DFT results

Within r²SCAN, a (110)-oriented Zr2ReIn surface (Fm-3m, No. 225) is found to have a surface energy γ of 1.53 J m-2.
The (001) surface of TlCu3S2 (C2/m) was studied in r²SCAN, where its surface energy γ equals 0.18 J m-2.
Within r²SCAN, a (121)-oriented YMgCo2Ni2 surface (Imm2, No. 44) is found to have a surface energy γ of 1.74 J m-2.
Within r²SCAN, the (110) face of Ba5Ru2O9(O2) (C2/c, No. 15) (remark: perhaps lowered by a distortion) is found to have a surface energy γ of 0.82 J m-2.
a (0001)-oriented Cs2RbAu3As2 surface (R-3m, No. 166) was studied in r2SCAN+rVV10 (remark: may be polar), where its surface energy γ equals 0.40 J m-2.
Within r²SCAN, the (102) face of barium trisulfide (BaS3) (P-421m, No. 113) is found to have a surface energy γ of 0.40 J m-2.
Within r²SCAN, a (01-12)-oriented HfZn3Ga3 surface (R-3m, No. 166) is found to have a surface energy γ of 1.08 J m-2.
Within r²SCAN, a (210)-oriented half-Heusler ScNiSb surface (NM calculation) is found to have a surface energy γ of 1.62 J m-2.
a (100)-oriented MgBeSi2P4 surface (I-4, No. 82) was studied in r2SCAN+rVV10, where its surface energy γ equals 1.09 J m-2.
a (001)-oriented PbTi2O6 surface (C2/m, No. 12) was studied in r²SCAN, where its surface energy γ equals 1.03 J m-2.
a (10-10)-oriented Ba3Cr2WO9 surface (P63/mmc, No. 194) was studied in r²SCAN, where its surface energy γ equals 1.26 J m-2.
Within r²SCAN, a (001)-oriented HfTa2B4 surface (Immm, No. 71) is found to have a surface energy γ of 4.05 J m-2.
Within r²SCAN, the (102) surface of RbMg4Sn3 (P4/mmm) is found to have a surface energy γ of 0.53 J m-2.
a (110)-oriented XA-type Fe2CoSi surface was studied in r²SCAN, where its surface energy γ equals 2.31 J m-2.
a (010)-oriented Y4NiMn3O12 surface (P-1, No. 2) was studied in r²SCAN, where its surface energy γ equals 1.38 J m-2.
Within r²SCAN, a (10-1)-oriented LaIn3S6 surface (P21/m, No. 11) is found to have a surface energy γ of 0.17 J m-2.